silanol-terminated SiO2 (α-cristobalite, (101) face) with 4.9 single ≡Si–OH sites per nm², C atom (in C8H12Ir; bonded to 2 H and 2 C; one of 4 alike) of the adsorbed product of the step O-H* + Ir(EtCp)(cod) → O-Ir(cod)* + EtCpH (cod = 1,5-cyclooctadiene), coverage 0.61 per nm² by PBEsol ΔSCF on r2SCAN+rVV10 geometries (remark: its lab check passed, but had no case like this; the product may have lower forms) -> core-level C 1s binding energy (from the vacuum level of the adsorbate-free surface, calibrated to one measured line) 290.21 eV
clean Ru(0001), C atom (bonded to H, O and 2 C) of intact adsorbed iPrOH, coverage 0.99 per nm² by RPBE ΔSCF on r2SCAN+rVV10 geometries -> core-level C 1s binding energy (from the Fermi level, calibrated to one measured line) 286.23 eV